DFT results

Formula & System & Functional & Remark & Energy change on filling the oxygen vacancy from ½F$_2$ (charge 0 before and +1 after, Fermi level at the conduction band edge, negative if favourable) [eV] & Energy change on filling the oxygen vacancy from ½F$_2$ (charge +2 before and +1 after, Fermi level at the conduction band edge, negative if favourable) [eV] \\
\hline
O-site F in amorphous Ga-Zn mixed oxide ([Ga]:[Zn] = 2:1) & average over sites & DFT-r2SCAN & a learned potential made the glass; not checked against measurements & -4.34 & -4.78 \\